scalar-relativistic r2SCAN predicts that the Cr–Sn pair (neutral atoms, isolated) (in the lowest electronic state located) has an excitation energy from the lowest to the next electron configuration found at 2.2 Å of 0.16 eV and an excitation energy from the lowest to the next electron configuration found at 2.4 Å of 0.11 eV. scalar-relativistic r2SCAN gives the Ne–Pb pair (neutral atoms, isolated) (in the lowest electronic state located) an excitation energy from the lowest to the next electron configuration found at 0.25 Å of 0.39 eV, an excitation energy from the lowest to the next electron configuration found at 0.3 Å of 0.42 eV, an excitation energy from the lowest to the next electron configuration found at 0.35 Å of 0.18 eV, an excitation energy from the lowest to the next electron configuration found at 0.4 Å of 0.06 eV, an excitation energy from the lowest to the next electron configuration found at 0.45 Å of 0.80 eV and an excitation energy from the lowest to the next electron configuration found at 0.5 Å of 0.92 eV. scalar-relativistic r2SCAN predicts that the N–Tl pair (neutral atoms, isolated) (in the lowest electronic state located) has an excitation energy from the lowest to the next electron configuration found at 1.5 Å of 0.93 eV, an excitation energy from the lowest to the next electron configuration found at 1.6 Å of 0.27 eV, an excitation energy from the lowest to the next electron configuration found at 1.8 Å of 0.78 eV and an excitation energy from the lowest to the next electron configuration found at 2 Å of 0.25 eV. scalar-relativistic r2SCAN predicts that the Sc–Sr pair (neutral atoms, isolated) (in the lowest electronic state located) has an excitation energy from the lowest to the next electron configuration found at 0.7 Å of 0.46 eV, an excitation energy from the lowest to the next electron configuration found at 0.8 Å of 0.31 eV, an excitation energy from the lowest to the next electron configuration found at 0.9 Å of 0.73 eV, an excitation energy from the lowest to the next electron configuration found at 1 Å of 0.49 eV, an excitation energy from the lowest to the next electron configuration found at 1.1 Å of 0.69 eV and an excitation energy from the lowest to the next electron configuration found at 1.2 Å of 0.03 eV. scalar-relativistic r2SCAN gives the Li–Ag pair (neutral atoms, isolated) (in the lowest electronic state located) an excitation energy from the lowest to the next electron configuration found at 0.1 Å of 0.49 eV, an excitation energy from the lowest to the next electron configuration found at 0.125 Å of 0.58 eV, an excitation energy from the lowest to the next electron configuration found at 0.15 Å of 0.57 eV, an excitation energy from the lowest to the next electron configuration found at 0.2 Å of 0.47 eV, an excitation energy from the lowest to the next electron configuration found at 0.25 Å of 0.03 eV and an excitation energy from the lowest to the next electron configuration found at 0.3 Å of 0.53 eV. scalar-relativistic r2SCAN gives an isolated pair of neutral Sn and Au atoms (lowest electronic state found) an excitation energy from the lowest to the next electron configuration found at 1.6 Å of 0.85 eV. scalar-relativistic r2SCAN gives the Ru–In pair (neutral atoms, isolated) (in the lowest electronic state located) an excitation energy from the lowest to the next electron configuration found at 0.35 Å of 0.49 eV, an excitation energy from the lowest to the next electron configuration found at 0.4 Å of 0.47 eV, an excitation energy from the lowest to the next electron configuration found at 0.45 Å of 0.10 eV, an excitation energy from the lowest to the next electron configuration found at 0.5 Å of 0.11 eV, an excitation energy from the lowest to the next electron configuration found at 1.1 Å of 0.87 eV and an excitation energy from the lowest to the next electron configuration found at 1.2 Å of 0.82 eV. scalar-relativistic r2SCAN predicts that the Cu–Sr pair (neutral atoms, isolated) (in the lowest electronic state located) has an excitation energy from the lowest to the next electron configuration found at 1.5 Å of 0.15 eV, an excitation energy from the lowest to the next electron configuration found at 1.6 Å of 0.02 eV, an excitation energy from the lowest to the next electron configuration found at 1.8 Å of 0.28 eV, an excitation energy from the lowest to the next electron configuration found at 2 Å of 0.58 eV and an excitation energy from the lowest to the next electron configuration found at 2.2 Å of 0.87 eV.